Calculated properties

Ti3AsSe3 in P63/m, (0001) surface plane, t_film = 8.8 Å by DFT (r2SCAN) -> E_vac − EF 4.53 eV
SrMgPtGa2 in Imm2, (100) surface plane, t_film = 4.4 Å by DFT (r2SCAN) (remark: doubtful) -> density of states within about 0.2 eV of the Fermi energy 0.563 states/eV per atom